Calculated properties

LaO4N (No. 189)
functional: r2SCAN meta-GGA
shear modulus: 33 GPa
modulus of elasticity in tension: 89 GPa

TiCuGe (titanium copper germanide) (No. 139)
functional: r2SCAN meta-GGA
shear modulus: 82 GPa
modulus of elasticity in tension: 208 GPa

RbSbTeSe (No. 160)
functional: r2SCAN+rVV10
shear modulus: 19 GPa
modulus of elasticity in tension: 48 GPa

Ti4GaGe (titanium gallium germanide) (No. 51)
functional: r2SCAN meta-GGA
shear modulus: 76 GPa
modulus of elasticity in tension: 191 GPa

Ni7Cu4Al (Pmmm)
functional: r2SCAN meta-GGA
shear modulus: 82 GPa
modulus of elasticity in tension: 216 GPa

Mg4HfSn4GeF30 (P1)
functional: r2SCAN meta-GGA
shear modulus: 25 GPa
modulus of elasticity in tension: 52 GPa

ZrAsN (No. 63)
functional: r2SCAN meta-GGA
shear modulus: 41 GPa
modulus of elasticity in tension: 108 GPa

Cs4Sb4TeSe4S3 (P-1)
functional: r2SCAN+rVV10
shear modulus: 9 GPa
modulus of elasticity in tension: 24 GPa

MgNiSi (magnesium nickel silicide) (No. 186)
functional: r2SCAN meta-GGA
shear modulus: 56 GPa
modulus of elasticity in tension: 142 GPa

Y-Ni compound YNi2 (No. 191)
functional: r2SCAN meta-GGA
shear modulus: 41 GPa
modulus of elasticity in tension: 110 GPa

ZrGeTe (No. 129)
functional: r2SCAN meta-GGA
shear modulus: 34 GPa
modulus of elasticity in tension: 80 GPa

La5Si4 (lanthanum silicide) (No. 92)
functional: r2SCAN meta-GGA
shear modulus: 29 GPa
modulus of elasticity in tension: 75 GPa

ordered Mg0.4Cd0.2Zn0.4S (No. 5)
functional: r2SCAN meta-GGA
shear modulus: 25 GPa
modulus of elasticity in tension: 66 GPa

Ni-Pd-Ag-Au compound Ni2Pd4AgAu3 (No. 12)
functional: r2SCAN+rVV10
shear modulus: 47 GPa
modulus of elasticity in tension: 130 GPa

BaHfN2 (Pna21)
functional: r2SCAN meta-GGA
shear modulus: 31 GPa
modulus of elasticity in tension: 84 GPa

TcY7Si8O28 (No. 1)
functional: r2SCAN meta-GGA
shear modulus: 60 GPa
modulus of elasticity in tension: 153 GPa

Ti-Cu-Ag compound Ti2CuAg (No. 129)
functional: r2SCAN meta-GGA
shear modulus: 52 GPa
modulus of elasticity in tension: 137 GPa

Nb2PdS6 (niobium palladium sulfide) (No. 12)
functional: r2SCAN+rVV10
shear modulus: 27 GPa
modulus of elasticity in tension: 68 GPa

Rb4NaVWO4F8 (Pmm2)
functional: r2SCAN+rVV10
shear modulus: 18 GPa
modulus of elasticity in tension: 46 GPa

NaC7Bi3 (P6/m)
functional: r2SCAN+rVV10
shear modulus: 43 GPa
modulus of elasticity in tension: 107 GPa

Al7P5Se3 (No. 156)
functional: r2SCAN+rVV10
shear modulus: 40 GPa
modulus of elasticity in tension: 101 GPa

KSi3As2P (No. 55)
functional: r2SCAN meta-GGA
shear modulus: 22 GPa
modulus of elasticity in tension: 53 GPa

NaMgAl13Te20 (sodium magnesium aluminum telluride) (No. 1)
functional: r2SCAN+rVV10
shear modulus: 17 GPa
modulus of elasticity in tension: 41 GPa

Co-Pd-Pt compound Co2Pd2Pt (No. 139)
functional: r2SCAN meta-GGA
shear modulus: 81 GPa
modulus of elasticity in tension: 215 GPa

Ta-Zn-Ga compound TaZn2Ga (No. 123)
functional: r2SCAN meta-GGA
shear modulus: 90 GPa
modulus of elasticity in tension: 225 GPa

InV6Se8 (P-3)
functional: r2SCAN meta-GGA
shear modulus: 40 GPa
modulus of elasticity in tension: 97 GPa

Na-Pd-Sn compound NaPdSn (No. 62)
functional: r2SCAN meta-GGA
shear modulus: 18 GPa
modulus of elasticity in tension: 50 GPa

Pd10Ni8Ti4ScLu (No. 99)
functional: r2SCAN meta-GGA
shear modulus: 85 GPa
modulus of elasticity in tension: 221 GPa

Lu3Cu3AlSi2 (lutetium copper aluminum silicide) (No. 36)
functional: r2SCAN meta-GGA
shear modulus: 65 GPa
modulus of elasticity in tension: 161 GPa

KTi5O4 (potassium titanium oxide) (No. 186)
functional: r2SCAN+rVV10
shear modulus: 115 GPa
modulus of elasticity in tension: 282 GPa

SnBa3Se3S (No. 160)
functional: r2SCAN+rVV10
shear modulus: 15 GPa
modulus of elasticity in tension: 40 GPa

BiSc3B4O12 (No. 146)
functional: r2SCAN meta-GGA
shear modulus: 57 GPa
modulus of elasticity in tension: 151 GPa